First-principles data

SrMgZn, (001) film, about 8 Å thick (on the ordered crystal's own axes) by N12-SX => calculated band gap 0.00 eV